Task: estimate the r²SCAN result for a disordered solid solution of GdGaxSc1−xO3 (x = 0.5) [Pnma].
Answer: volume 11.9 A^3/atom